Calculated properties

TiBi2 (space group I4/mcm)
functional: r2SCAN meta-GGA
lattice parameter a: 7.023 Å
lattice constant c: 5.895 Å
ρ_calc: 10.64 g/cm³
average nearest-neighbour interatomic distance: 3.004 Å
minimum interatomic distance: 2.947 Å